{"formula": "K2Sn2O3", "sg": "P41212", "xc": "r2SCAN+rVV10", "bulk modulus B [GPa]": 32}
{"formula": "LiBaTeI", "sg": "No. 164", "xc": "HSE06 hybrid DFT", "calculated band gap [eV]": 3.4}
{"formula": "Hf2Te", "sg": "No. 194", "xc": "r2SCAN meta-GGA", "modulus of rigidity (G) [GPa]": 66, "Young's modulus [GPa]": 165}
{"formula": "InAlBi2", "sg": "No. 122", "xc": "r2SCAN+rVV10", "mean atomic volume [Å³ per atom]": 35}
{"formula": "BaInAsTe", "sg": "No. 14", "xc": "r2SCAN+rVV10", "mean atomic volume [Å³ per atom]": 34}
{"formula": "Co5Ta2Si2O14", "sg": "P-1", "xc": "r2SCAN+U+rVV10", "modulus of rigidity (G) [GPa]": 44, "Young's modulus [GPa]": 113}
{"formula": "Cd4Ta2O9", "sg": "P-3c1", "case": "(0001) surface", "xc": "r2SCAN meta-GGA", "ionisation energy [eV]": 5.8}
{"formula": "Ca10NiCr9O40", "sg": "No. 119", "xc": "r2SCAN+U", "bulk modulus B [GPa]": 79}
{"formula": "CuMg14BS16", "sg": "I-42m", "xc": "r2SCANh", "net magnetic moment μ [μB/atom]": 0.0}
{"formula": "SrCu15ZnGa8Al7Te32", "sg": "No. 1", "xc": "HSEsol", "net magnetic moment μ [μB/atom]": 0.0}
{"formula": "ScNi14Si", "sg": "No. 123", "xc": "r2SCAN meta-GGA", "calculated band gap [eV]": 0.0}
{"formula": "K2TaNCl4", "sg": "No. 99", "xc": "r2SCAN+rVV10", "formation energy per atom [eV/atom]": -1.8}